First-principles data

Task: estimate the r2SCAN result for TlBa2AcF8 [I-4m2, tetragonal].
Answer: mn* parallel to the (001) plane 1.0 mₑ and effective mass of electrons along the crystallographic c axis 20 mₑ

Q: What does r²SCAN+rVV10 give for BaFe2Se3 [Pm, monoclinic]?
A: The effective electron mass at 2° to the c direction is 3.6 mₑ, the me* at 2° from the (100) plane normal is 7.6 mₑ and the electron m* (∥ b) is 12 mₑ.

Task: estimate the r2SCAN result for Sc4Np4O11 [Pm, monoclinic].
Answer: electron effective mass me* at 15° to [10−1] 0.67 mₑ, electron effective mass me* at 13° to [101] 2.8 mₑ and electron m* (∥ b) 14 mₑ

Task: estimate the r2SCAN result for Ag2CdSiO4 [I-4, tetragonal].
Answer: mn* parallel to the (001) plane 0.35 mₑ and effective mass of electrons along the crystallographic c axis 0.36 mₑ

Task: estimate the r²SCAN+rVV10 result for Te2Se [R3m].
Answer: mn* parallel to the (001) plane 0.13 mₑ and effective mass of electrons along the crystallographic c axis 0.25 mₑ

Q: What does r²SCAN+rVV10 give for tantalum pentafluoride [C2/c, monoclinic]?
A: The effective electron mass at 2° to the c direction is 1.3 mₑ and the me* at 2° from the (100) plane normal is 26 mₑ.

Task: estimate the r2SCAN result for La2OSeF2 [R-3m].
Answer: mn* parallel to the (001) plane 1.1 mₑ

Task: estimate the r²SCAN+U+rVV10 result for Rb2VBr4Cl2 [I4/mmm, tetragonal].
Answer: mn* parallel to the (001) plane 3.8 mₑ and effective mass of electrons along the crystallographic c axis 2.6 mₑ

Q: What does r²SCAN+rVV10 give for α-platinum dioxide [P-3m1, trigonal]?
A: The mn* parallel to the (001) plane is 0.84 mₑ and the effective mass of electrons along the crystallographic c axis is 1.3 mₑ.

Q: What does r²SCAN+U+rVV10 give for MoSeCl3 [C2/c, monoclinic]?
A: The electron m* (∥ b) is 29 mₑ.

Task: estimate the r2SCAN result for FrBiO3 [R-3, rhombohedral].
Answer: mn* parallel to the (001) plane 0.39 mₑ and effective mass of electrons along the crystallographic c axis 0.76 mₑ

Task: estimate the r²SCAN+rVV10 result for C5H2Cl2N4 [P212121, orthorhombic].
Answer: conduction-band effective mass along a 1.5 mₑ and electron m* (∥ b) 5.3 mₑ

Q: What does r2SCAN give for BaCuScSe3 [Cmcm]?
A: The conduction-band effective mass along a is 0.39 mₑ, the electron m* (∥ b) is 1.2 mₑ and the effective mass of electrons along the crystallographic c axis is 1.2 mₑ.

Task: estimate the r²SCAN+rVV10 result for BaCaI4 [P2/m, monoclinic].
Answer: electron m* (∥ b) 0.55 mₑ, effective mass of electrons along the crystallographic c axis 0.56 mₑ and conduction-band effective mass along a 1.5 mₑ

Task: estimate the r²SCAN+rVV10 result for Na2ErSbTe4 [P2/m, monoclinic].
Answer: electron m* (∥ b) 0.14 mₑ, effective mass mn* for electrons 3° away from the a axis 0.28 mₑ and conduction-band effective mass at 3° from the normal to the (001) plane 0.45 mₑ

Task: estimate the r2SCAN result for Li3Sc3TcO8 [R-3m, rhombohedral].
Answer: mn* parallel to the (001) plane 1.9 mₑ and effective mass of electrons along the crystallographic c axis 3.5 mₑ

Q: What does r2SCAN give for Y2MgIrO6 [R3]?
A: The mn* parallel to the (001) plane is 7.5 mₑ and the effective mass of electrons along the crystallographic c axis is 12 mₑ.

Task: estimate the r2SCAN result for Ba3MgH8 [P63mc, hexagonal].
Answer: mn* parallel to the (001) plane 0.61 mₑ and effective mass of electrons along the crystallographic c axis 0.76 mₑ

Q: What does r2SCAN give for Li3BiZn2O6 [C2/m, monoclinic]?
A: The me* at 15° from the (100) plane normal is 0.48 mₑ, the electron m* (∥ b) is 0.49 mₑ and the effective electron mass at 15° to the c direction is 0.58 mₑ.

Task: estimate the r2SCAN result for Na3La2YS6 [C2/m].
Answer: electron m* (∥ b) 0.65 mₑ, me* at 3° from the (100) plane normal 0.67 mₑ and effective electron mass at 3° to the c direction 0.72 mₑ

Q: What does r²SCAN+rVV10 give for Na3YBi2Se6 [C2/m, monoclinic]?
A: The electron m* (∥ b) is 0.33 mₑ, the conduction-band effective mass along a is 0.34 mₑ and the effective mass of electrons along the ab-plane normal is 8.8 mₑ.

Q: What does r2SCAN give for barium carbonate [R3m, rhombohedral]?
A: The mn* parallel to the (001) plane is 1.1 mₑ and the effective mass of electrons along the crystallographic c axis is 1.3 mₑ.

Task: estimate the r²SCAN+rVV10 result for Tl2SeS [Fmmm, orthorhombic].
Answer: conduction-band effective mass along a 0.22 mₑ, electron m* (∥ b) 0.27 mₑ and effective mass of electrons along the crystallographic c axis 0.38 mₑ

Q: What does r2SCAN give for SrHfSi2O7 [P21/c, monoclinic]?
A: The electron effective mass me* at 15° to [101] is 0.47 mₑ, the electron effective mass along [10−1] is 0.49 mₑ and the electron m* (∥ b) is 0.51 mₑ.